Calculated properties

compound  space group  case  method  result
K$_{2}$ZnSb  R3m  -  DFT (r2SCAN)  formation energy -0.36 eV per atom
BeGaBO$_{4}$  R3  temperature: 300  DFT (r2SCAN)  lattice thermal conductivity along c at 300 K by the Boltzmann equation in r2SCAN 27.13 W/(m K); ratio of the lattice thermal conductivity to the linear expansion at 300 K in r2SCAN 8.64 MW/m
RbSbS$_{2}$  Cc  -  r2SCAN+rVV10  formation energy -0.83 eV per atom
K2TaSbO6  P4/mmm  -  hybrid DFT (HSE06)  net magnetic moment 0.00 μB per atom